Calculated properties

A neutral native Sb interstitial (Sb_i) in rock-salt uranium monoantimonide (32-atom cell) was studied in r2SCAN, where its density of states within about 0.4 eV of the Fermi level equals 1.260 states/eV per atom, its spin polarisation near the Fermi level equals 75.83 %, its net spin moment of the cell equals 43.47 μB and its largest spin moment on one atom equals 2.584 μB.

orthorhombic In2VO5 (#63) was studied in PBEsol, where its lowest optical phonon at the zone centre (negative if imaginary) equals -101.9 cm⁻¹.

Within HSE06, La4Te2SeS (P2/m) is found to have an elastic Debye temperature of 243.8 K.

Within SG4, A15 Mo3Al (#223) is found to have a density of states within about 0.4 eV of the Fermi level of 0.447 states/eV per atom.

Within r2SCAN, a neutral Ge vacancy (site 2 of 4) in CaGe2 (P-3m1) (36-atom cell) is found to have a density of states within about 0.4 eV of the Fermi level of 0.184 states/eV per atom.

Within HSE06, tetragonal CsTl2NbTe4 (100) (#121) (12.3 Å film) is found to have a calculated band gap of 1.77 eV.

Within MGGAC, Ge substituting for Mn in MnAl6 (Cmcm) (1 in 6) is found to have a density of states within about 0.4 eV of the Fermi level of 0.312 states/eV per atom.

Within HISS, Ag2Sn3Se8 (C2/m) is found to have a calculated band gap of 0.00 eV.